First-principles data

| Compound | Symmetry | System | Functional | Remark | Principal ¹¹¹Cd hyperfine value (smallest in size) [MHz] | Principal ¹¹¹Cd hyperfine value (middle in size) [MHz] | Principal ¹¹¹Cd hyperfine value (largest in size) [MHz] |
|---|---|---|---|---|---|---|---|
| alpha-Al2O3 | R-3c | Cd on Al's site, charge 0, spin 1/2, about C1 symmetry, nucleus: Cd with 6 O at 2.03 to 2.23 Å, part of the defect, 2.18 Å from the atom with the most spin | DFT-HSE06 | the isotropic part lacks core polarization | 299 | 486 | 513 |
| wurtzite GaN | P63mc | Al on Ga's site next to Cd on Ga's site, charge 0, spin 1/2, about Cs symmetry, nucleus: Cd with 4 N at 2.14 to 2.26 Å, part of the defect, 2.26 Å from the atom with the most spin | DFT-HSE06 | the isotropic part lacks core polarization | 323 | 467 | 468 |